First-principles data

rev-vdW-DF2 predicts that the elementary step Ir(CH2CHCHCH2)* + O* → Ir(CH2CHCHCH)* + OH* on Ir(100) has a length of the breaking C-H bond in the transition state of 1.43 Å, a H···O distance in the TS geometry (bond making) of 1.16 Å, an absolute value of the transition-state imaginary frequency, frozen slab of 1098 1/cm, a transition-state net Bader charge of the adsorbate of -0.63 e and a ZPE difference between transition state and initial state of -0.19 eV.